## intermetallic LiTaPd2 [#12], without spin polarization
r2SCAN meta-GGA results
G-modulus: 33 GPa
Young's modulus E: 86 GPa